Calculated properties

| formula | symmetry | case | method | elastic Debye temperature θD [K] |
|---|---|---|---|---|
| Sc₂InAl₂N₅ | R3̄m | - | DFT (PBEsol) | 802.4 |
| Ti₂NbC₂ | C2/c | - | DFT (PBEsol) | 676.1 |
| MgNb2S6 | C2/m | - | DFT (r2SCAN) | 229.9 |
| CuBiTiS₄ | Imma | - | DFT (PBEsol) | 313.6 |
| Al2CTe | I-42d | - | DFT (PBEsol) | 434.7 |
| ScGaCu₂O₄ | P3̄m1 | superlattice with a 1 + 1 repeat | DFT (PBEsol) | 449.1 |
| Ca₆PtAg | Amm2 | - | hybrid DFT (HSE06) | 177.7 |
| CaPdTe | P-6m2 | - | DFT (PBEsol) | 219.2 |
| Li3WO3F3 | R3 | - | DFT (PBEsol) | 401.2 |
| K₂AgYI₆ | R3 | - | DFT (PBEsol) | 99.26 |
| SrSnSSe | Pmm2 | - | DFT (LDA) | 240.6 |
| Al2NP | P-4m2 | - | vdW-DF3-opt2 | 649.7 |
| PdAuZn | Cm | - | DFT (PBEsol) | 258.1 |
| KBiF₄ | I4₁/amd | - | HSE12s | 291.6 |
| In₂BNP₂ | Cm | - | DFT (PBEsol) | 409.5 |
| CsLuSeTe | R3m | - | DFT (PBEsol) | 179.3 |